compound  symmetry  case  experimental value  functional  calculated band gap [eV]
Ca2SnS4  Pbam  (100) surface, 14.1 Å film  bulk Ca2SnS4 (orthorhombic): band gap = 2.32 eV  r2SCAN+D3(BJ)  0.78